r²SCAN predicts that Li3ClI2 in Imm2 (-1.5% biaxial strain in the (001) plane) has a longest distance from Li to its first shell of neighbours of 2.455 Å and a strain normal to the (001) plane of 2.206 %.

HSE06 gives AlInLi2S3Se in P1 ((001) plane strained biaxially by +1.6%) a longest distance from Li to its first shell of neighbours of 2.586 Å and a strain normal to the (001) plane of -1.961 %.

GGA-PBEsol predicts that Cs2I5Li3 in C2/m (P = 2 GPa) has a longest distance from Li to its first shell of neighbours of 3.088 Å and a change in volume of -11.23 %.

r²SCAN predicts that Br4CsCu2Li in I222 (under uniaxial strain of +1% in the [100] direction) has a longest distance from Li to its first shell of neighbours of 2.559 Å and a mean transverse strain of -0.362 %.

r²SCAN gives AlGaI8Li2 in C2 (under uniaxial strain of -0.75% in the [001] direction) a longest distance from Li to its first shell of neighbours of 2.790 Å and a mean transverse strain of 0.175 %.